Formula	Space group	System	Method	H adsorption energy (HSE06) [eV]
Pb2ZnTeO6	R-3	(01-12) surface	the study of adsorption in HSE06 (starting from r2SCAN's structures)	-0.01